Computed values

- MgTaPd₄ [No. 12]: r²SCAN plasma frequency 4.74 eV, rms Fermi velocity 5.24 ×10⁵ m/s, resistivity times mean free path 12.2 ×10⁻¹⁶ Ω m², lowest plasma frequency 3.71 eV, highest plasma frequency 6.14 eV, resistivity times mean free path along best axis 7.36 ×10⁻¹⁶ Ω m²
- Ti2IrPdAl2 [P-6m2], 193Ir Mössbauer spectrum: r²SCAN isomer shift against Ir metal (Ir) 1.00 mm/s
- CuZn₂GeSe₄ [No. 121]: r²SCAN interband ε2 (0.5 eV) 0.00, interband ε2 (0.75 eV) 0.03, interband ε2 (1 eV) 3.4, interband ε2 (1.25 eV) 4.4, interband ε2 (1.5 eV) 3.6, interband ε2 (2 eV) 4.6
- MgHfZnIn [Pmmm]: r²SCAN plasma frequency 4.66 eV, rms Fermi velocity 7.10 ×10⁵ m/s, resistivity times mean free path 17.2 ×10⁻¹⁶ Ω m², lowest plasma frequency 4.50 eV, highest plasma frequency 4.82 eV, resistivity times mean free path along best axis 16.3 ×10⁻¹⁶ Ω m²
- La₄Cu₂Au₅ [No. 10]: r²SCAN electrons per atom (filled shells, Au 5d) 9.6, band centre from the Fermi level (filled shells, Au 5d) -5.02 eV
- YNi2Ga2 [I4/mmm]: r²SCAN calculated band gap 0.0 eV
- Y₂MgCu₄Ga₃ [No. 115]: r²SCAN nearest neighbours (Cu–Ga) 2.36 Å, nearest neighbours (Mg–Cu) 2.54 Å, nearest neighbours (Y–Ga) 3.12 Å
- Sc₈PtCu₂ [No. 12]: r²SCAN elastic constant (C44) 52.4 GPa, elastic constant (C55) 19.1 GPa, elastic constant (C66) 52.9 GPa, elastic constant (C15) -6.3 GPa, elastic constant (C25) -1.3 GPa, elastic constant (C35) -5.7 GPa